Calculated properties

Q: What does r²SCAN give for an In atom (bonded to 5 O; 3.64 Å from the defect) at an O vacancy (charge +2; the missing O was bonded to 2 In and 1 Zn; nearest metals In at 2.4 Å, Zn at 2.6 Å, In at 2.8 Å, In at 3.0 Å and In at 3.1 Å) in amorphous In-Zn mixed oxide with a molar In-to-Zn ratio of 2:1 (remark: not checked against measurements; a learned potential made the glass; without the cell's charged background, about 0.2 eV higher per unit of positive charge; with the core hole its sign may differ)?
A: The In 1s BE shift (initial state only) vs. mean In BE of the defect-free film is 0.17 eV and the defect-induced initial-state shift in the In 1s binding energy of the same atom is 0.03 eV.

Q: What does r²SCAN give for an In atom (bonded to 6 O; 3.96 Å from the defect) at an O vacancy holding one H (charge +1; as H on metal; the missing O was bonded to 2 In and 2 Ga; nearest metals In at 1.9 Å, Ga at 2.0 Å, In at 2.1 Å, Ga at 2.9 Å and Ga at 3.6 Å) in amorphous In-Ga mixed oxide with a molar In-to-Ga ratio of 2:1 (remark: not checked against measurements; a learned potential made the glass; includes a lasting rearrangement of the glass; without the cell's charged background, about 0.2 eV higher per unit of positive charge; with the core hole its sign may differ)?
A: The In 1s BE shift (initial state only) vs. mean In BE of the defect-free film is -0.36 eV and the defect-induced initial-state shift in the In 1s binding energy of the same atom is 0.06 eV.